Calculated properties

According to r2SCAN meta-GGA, Co3Fe5 [Im-3m] has a net moment of 2.4 μB per atom. At the r2SCAN meta-GGA level, RuMgO4 [P2/c] shows a hole mass (along b) of 4.2 m_e, a hole mass (at 11° from the normal to the ab plane) of 7.2 m_e and a hole mass (at 11° from a) of 20 m_e.